Simulation summary

Compound	Symmetry	Theory	λ$_{dip}$ (reflectance) [nm]	Reflectance at the local minimum of the reflection spectrum [%]
La2Sc2Pt2O	I4/mmm	r2SCAN	430	32
WNi$_2$Zn	P4/mmm	r2SCAN	460	48
tribarium dinitride	P-3m1	r2SCAN+rVV10	560	19
Ti$_4$AlC$_2$Bi	P-6m2	r2SCAN	480	40
Sc$_6$RuRh$_5$	Cmmm	r2SCAN	420	32
Ba$_2$CuAsP	Pmmn	r2SCAN+rVV10	700	30
WFe$_3$	P4/mmm	r2SCAN	410	53
Hf$_2$MoSb	P4/mmm	r2SCAN	400	47
ordered Ca$_2$Hg$_{0.5}$Cd$_{0.5}$Pb	R-3m	r2SCAN	440	48
YPt$_2$B	P6$_2$22	r2SCAN	390	40
Hf6Si2P	P-62m	r2SCAN	410	41
LaPtAg	Pnma	r2SCAN	500	38
Rh$_2$AuGa	P4/mmm	r2SCAN	630	55
Sc$_2$RhAu$_6$	C2/m	r2SCAN	400	47
SrCa$_2$Mg	P4mm	r2SCAN	390	49
BaPdBr$_5$	C2/c	r2SCAN+rVV10	440	11
Zr3Pd	Pm-3n	r2SCAN	630	66
Na$_6$PtGe$_2$	R-3m	r2SCAN	470	30
MgIrSb	F-43m	r2SCAN	610	44
SrSc$_2$Ga$_4$	Immm	r2SCAN	520	40
Sr$_2$PdCu$_3$Ge$_4$	P-4m2	r2SCAN	430	25
TmRuB2	Pnma	r2SCAN	450	41
Sc6Ru5	Immm	r2SCAN	610	43
Ti$_4$Nb$_2$Mo	P-1	r2SCAN	450	51